Calculated properties

crystal & space group & system & theory & remark & result \\
\hline
G-phase Mg$_{6}$Ni$_{16}$Si$_{7}$ & - & - & r2SCAN+rVV10 & - & calculated band gap 0.00 eV \\
Nb$_{3}$Ni & Pm$\bar{3}$n, No. 223 & (111)-oriented surface & r²SCAN & on (111), with the saddle 0.72 eV below the gas & barrier to splitting gaseous H2O in r2SCAN 0.00 eV \\
Mg$_{17}$Zn$_{9}$NiO$_{27}$ & R3m, No. 160 & - & r²SCAN & - & shear modulus 104 GPa; Young's modulus 260 GPa \\
CaLaCoNbO$_{6}$ & Pc, No. 7 & - & r2SCAN+U & - & formation energy -3.05 eV per atom \\
Pd$_{5}$SnSi & P4/mmm, No. 123 & (001)-oriented surface & RPBE & - & adsorption energy of H by RPBE -0.26 eV \\
Be$_{2}$SnSiAs$_{4}$ & I$\bar{4}$, No. 82 & - & r²SCAN & - & density 4.68 g/cm³; energy above competing phases 14 meV/atom; cohesive energy 3.62 eV/atom \\
Zr$_{2}$Al & I4/mcm, No. 140 & (112)-oriented surface & r²SCAN & - & surface energy 1.81 J/m² \\
ScAsO3 & P21/m & - & G0W0@r2SCAN, before the exciton & - & calculated band gap by G0W0, before the exciton 6.57 eV \\